First-principles data

r²SCAN+rVV10 gives a B atom (in BClH2N; bonded to N and Cl, and to O of the surface) of the adsorbed product of the step O-BCl2* + NH3 → O-BCl(NH2)* + HCl (earlier: BCl3 binds at O-H and loses Cl as HCl) on α-cristobalite SiO₂(101) with 4.9 Q³ silanols/nm² (coverage 0.61 per nm²) (remark: the product may have lower forms) an internuclear distance of the boron-nitrogen bond of 1.40 angstrom, an internuclear distance of the boron-chlorine bond of 1.79 angstrom, a B–O bond length to the surface of 1.34 angstrom and a height h above the top non-H atom of the adsorbate-free slab of 0.8 angstrom.